- β-Sr₂SiO₄: Boltzmann equation in r2SCAN relative coherence contribution to the lattice thermal conductivity at 300 K (BTE, r2SCAN) 23.87 %, ratio of the largest to the smallest principal lattice thermal conductivity at 300 K calculated with r2SCAN 1.54, lowest directional κ_L at 300 K (r2SCAN) 1.48 W m⁻¹ K⁻¹, r2SCAN average phonon linewidth-to-frequency ratio at 300 K 3.2 %, average κ_L at 300 K (BTE, r2SCAN) 1.81 W m⁻¹ K⁻¹
- Ruddlesden-Popper SnBa₂O₄: Boltzmann equation in r2SCAN relative coherence contribution to the lattice thermal conductivity at 300 K (BTE, r2SCAN) 3.51 %, ratio of the largest to the smallest principal lattice thermal conductivity at 300 K calculated with r2SCAN 1.33, lowest directional κ_L at 300 K (r2SCAN) 4.99 W m⁻¹ K⁻¹, r2SCAN average phonon linewidth-to-frequency ratio at 300 K 2.3 %, average κ_L at 300 K (BTE, r2SCAN) 6.09 W m⁻¹ K⁻¹
- ZrCuSiAs-type LaZnAsO [P4/nmm]: Boltzmann equation in r2SCAN relative coherence contribution to the lattice thermal conductivity at 300 K (BTE, r2SCAN) 2.51 %, lattice thermal conductivity anisotropy ratio κ_max/κ_min at 300 K (BTE, r2SCAN) 2.45, lattice contribution to the thermal conductivity along the least conducting axis at 300 K, calculated by solving the BTE with the r²SCAN functional 3.12 W m⁻¹ K⁻¹, r2SCAN average phonon linewidth-to-frequency ratio at 300 K 2.0 %, average κ_L at 300 K (BTE, r2SCAN) 6.12 W m⁻¹ K⁻¹
- chalcopyrite SnCdP₂ [I4̄2d]: Boltzmann equation in r2SCAN+rVV10 relative coherence contribution to the lattice thermal conductivity at 300 K (BTE, r2SCAN) 1.00 %, lattice thermal conductivity anisotropy ratio κ_max/κ_min at 300 K (BTE, r2SCAN) 1.02, lattice contribution to the thermal conductivity along the least conducting axis at 300 K, calculated by solving the BTE with the r²SCAN functional 16.57 W m⁻¹ K⁻¹, r2SCAN+vdW average phonon linewidth-to-frequency ratio at 300 K 0.5 %, average κ_L at 300 K (BTE, r2SCAN) 16.69 W m⁻¹ K⁻¹ [lab value: thermal conductivity = 14 W/(m K) (chalcopyrite, 300 K)]
- Al₃Ca₃N₅ [P1̄]: Boltzmann equation in r2SCAN relative coherence contribution to the lattice thermal conductivity at 300 K (BTE, r2SCAN) 10.59 %, lattice thermal conductivity anisotropy ratio κ_max/κ_min at 300 K (BTE, r2SCAN) 1.40, lattice contribution to the thermal conductivity along the least conducting axis at 300 K, calculated by solving the BTE with the r²SCAN functional 4.69 W m⁻¹ K⁻¹, average phonon broadening relative to mode frequency at 300 K from the BTE with the r2SCAN functional 1.61 %, average κ_L (r2SCAN, 300 K) 5.4 W m⁻¹ K⁻¹
- TaBO4 [I41/amd]: Boltzmann equation in r2SCAN relative coherence contribution to the lattice thermal conductivity at 300 K (BTE, r2SCAN) 1.00 %, lattice thermal conductivity anisotropy ratio κ_max/κ_min at 300 K (BTE, r2SCAN) 1.21, lattice contribution to the thermal conductivity along the least conducting axis at 300 K, calculated by solving the BTE with the r²SCAN functional 43.14 W m⁻¹ K⁻¹, average phonon broadening relative to mode frequency at 300 K from the BTE with the r2SCAN functional 0.60 %, average κ_L (r2SCAN, 300 K) 46.1 W m⁻¹ K⁻¹
- Gd3YO6 [R-3]: Boltzmann equation in r2SCAN relative coherence contribution to the lattice thermal conductivity at 300 K (BTE, r2SCAN) 3.70 %, average phonon broadening relative to mode frequency at 300 K from the BTE with the r2SCAN functional 1.70 %
- ZrSe₂ [P3̄m1]: Boltzmann equation in r2SCAN+rVV10 relative coherence contribution to the lattice thermal conductivity at 300 K (BTE, r2SCAN) 1.00 %, lattice thermal conductivity anisotropy ratio κ_max/κ_min at 300 K (BTE, r2SCAN) 4.97, lattice contribution to the thermal conductivity along the least conducting axis at 300 K, calculated by solving the BTE with the r²SCAN functional 2.21 W m⁻¹ K⁻¹, average phonon broadening relative to mode frequency at 300 K from the BTE with the r2SCAN functional 1.80 %, average κ_L at 300 K (BTE, r2SCAN) 8.06 W m⁻¹ K⁻¹